- SnMg2F6 (P-62m), -0.5% axial strain in the [0001] direction: PET-OMat-S (machine-learned potential) strain energy 0.090 meV/atom, uniaxial tensile stress (negative in compression) -0.404 GPa
- AgGaS2 (AGS) (P3m1), -3% axial strain in the [11-20] direction: PET-OMat-S (machine-learned potential) strain energy -10.91 meV/atom, uniaxial tensile stress (negative in compression) 0.172 GPa
- Cu2GeSe3 (Cc), +3.6% shear strain between [100] and [010]: PBEsol strain energy 2.839 meV/atom, shear stress τ 1.176 GPa
- K2LiAg3V2O8 (P-4), biaxial ε_∥ = -1%, (001) plane: PET-OMat-S+D3(BJ) (machine-learned potential) strain energy 0.437 meV/atom, average in-plane normal stress (+ tensile, − compressive) -0.440 GPa
- Sn6Ge5Si5 (P3m1), +1% biaxial strain in the (0001) plane: r2SCAN strain energy 2.304 meV/atom, average in-plane normal stress (+ tensile, − compressive) 1.490 GPa
- Ti5MoCo4 (P4/mmm), biaxial ε_∥ = +2.25%, (001) plane: SevenNet-0 (machine-learned potential) strain energy 5.272 meV/atom, average in-plane normal stress (+ tensile, − compressive) 2.700 GPa
- NaSrSb (P6_3/mmc), +0.5% axial strain in the [1-100] direction: AM05 strain energy 0.039 meV/atom, uniaxial tensile stress (negative in compression) 0.093 GPa
- B2AsBi (R3m), -1% axial strain in the [11-20] direction: PBEsol strain energy 1.102 meV/atom, uniaxial tensile stress (negative in compression) -2.114 GPa